DFT results

Calculations on CH3C(CH2)NH2 adsorbed on Ni-terminated δ-Ni2Si(100) (axes b < a < c) with r2SCAN+rVV10//rev-vdW-DF2 (remark: the same calculation in rev-vdW-DF2 missed its lab check on binding energies) yield a harmonic free energy of adsorption at 10 Pa (200 °C) of -0.72 eV, a harmonic free energy of adsorption at 10 Pa (300 °C) of -0.43 eV and a harmonic free energy of adsorption at 10 Pa (400 °C) of -0.15 eV.